First-principles data

With r²SCAN+rVV10, we obtain for tetragonal Rb₂IF (P4/nmm) a valence-band separation E_v1 − E_v2 of 0.00 eV.
With r²SCAN, we obtain for monoclinic RbTh₂(PO₄)₃ (C2/c) a valence-band separation E_v1 − E_v2 of 0.00 eV.